Calculated properties

1. gaseous Ru(allyl)Cl(CO), name: (allyl)(carbonyl)chlororuthenium: G0W0@ωB97X-D3(BJ)//ωB97X-D3(BJ) (remark: not checked against measurements) binding energy of occupied level 19, counted from the highest, with levels of like energy grouped 23.5 eV, binding energy of occupied level 20, counted from the highest, with levels of like energy grouped 26.2 eV, binding energy of occupied level 21, counted from the highest, with levels of like energy grouped 34.5 eV
2. gaseous Ru(C4H6)(CO)3, name: (butadiene)tricarbonylruthenium: G0W0@ωB97X-D3(BJ)//ωB97X-D3(BJ) (remark: not checked against measurements) binding energy of occupied level 19, counted from the highest, with levels of like energy grouped 34.6 eV
3. gaseous Mo(iPrCp)H2, name: dihydrido(isopropylcyclopentadienyl)molybdenum: G0W0@ωB97X-D3(BJ)//ωB97X-D3(BJ) (remark: not checked against measurements) binding energy of occupied level 19, counted from the highest, with levels of like energy grouped 14.5 eV, binding energy of occupied level 20, counted from the highest, with levels of like energy grouped 15.1 eV, binding energy of occupied level 21, counted from the highest, with levels of like energy grouped 15.7 eV, binding energy of occupied level 22, counted from the highest, with levels of like energy grouped 17.3 eV, binding energy of occupied level 23, counted from the highest, with levels of like energy grouped 18.2 eV, binding energy of occupied level 24, counted from the highest, with levels of like energy grouped 18.5 eV
4. gaseous InCl(NEt2), name: chloro(diethylamido)indium: G0W0@ωB97X-D3(BJ)//ωB97X-D3(BJ) (remark: not checked against measurements) binding energy of occupied level 19, counted from the highest, with levels of like energy grouped 19.4 eV, binding energy of occupied level 20, counted from the highest, with levels of like energy grouped 19.9 eV, binding energy of occupied level 21, counted from the highest, with levels of like energy grouped 20.8 eV, binding energy of occupied level 22, counted from the highest, with levels of like energy grouped 22.7 eV, binding energy of occupied level 23, counted from the highest, with levels of like energy grouped 23.2 eV, binding energy of occupied level 24, counted from the highest, with levels of like energy grouped 23.6 eV